Computed values

Q: What does PBEsol give for FeN4(110) [P-1] (5.3 Å film)?
A: The surface energy per unit area is 1.96 J/m².

Task: estimate the HSE06 result for LaIrAuGa2(100) [P4/nmm] (8.6 Å film) (remark: doubtful: it includes the strain energy of another functional's geometry).
Answer: surface energy per unit area 1.04 J/m²

Task: estimate the PBEsol result for Fe2CoPdNi2(100) [C2/m] (3.8 Å film).
Answer: surface energy per unit area 2.49 J/m²

Q: What does HSE06 give for Ca2PdAu(110) [Fm-3m] (10.0 Å film) (remark: doubtful: it includes the strain energy of another functional's geometry)?
A: The surface energy per unit area is 0.63 J/m².